crystal  space group  case  method  remark  γ_surf [J/m^2]  experimental value
LaO₂  Immm  (100) slab, 11.1 Å slab  SG4  doubtful: it includes the strain energy of another functional's geometry  1.1  -
In₄ScY₃  P4/mmm  (110) slab, 7.7 Å slab  r2SCAN  -  1.0  -
SnGe4S4Te  R3m  (11-20) surface, 5.8 Å film  HSE06  doubtful: it includes the strain energy of another functional's geometry  0.2  -
Rb2SrSnTe4  I-42m  (001) surface, 11.9 Å film  PBEsol+D3(BJ)  doubtful: it includes the strain energy of another functional's geometry  0.7  -
CoPt4  R-3m  (10-11) surface, 7.1 Å film  PBEsol  -  2.2  -
Ga₂InAs₃  C2  (100) slab, 6.1 Å slab  PBEsol  -  0.7  -
Co2NiAg  I4/mmm  (100) surface, 5.4 Å film  PBEsol  -  2.2  -
TiO2-II  Pbcn  (110) surface, 3.5 Å film  r2SCAN  -  0.8  TiO2 (rutile, P42/mnm): mean surface energy 2.2 J/m² (surface enthalpy)
PdFr₂H₆  Fm3̄m  (110) slab, 12.8 Å slab  MS1  doubtful: it includes the strain energy of another functional's geometry  0.2  -
Mo2N3  Cm  (010) surface, 8.5 Å film  r2SCAN  -  2.5  -
Zn₂MgSr  R3̄m  (112̄0) slab, 6.9 Å slab  MACE-MPA-0 (machine-learned potential)  -  0.6  -
CrPdP  P-62m  (10-10) surface, 5.5 Å film  SevenNet-0 (machine-learned potential)  -  1.0  -
SnZnPSb  Cc  (010) slab, 8.4 Å slab  PET-OMat-S (machine-learned potential)  -  0.5  -
La₃N₂S  P3̄m1  (112̄0) slab, 7.6 Å slab  r2SCAN+SOC  -  1.1  -
Ti3MoNi2  P4/mmm  (110) surface, 8.7 Å film  r2SCAN+rVV10  doubtful: it includes the strain energy of another functional's geometry  2.4  -
V₃SrO₈  C2/m  (110) slab, 9.3 Å slab  r2SCAN  -  1.0  -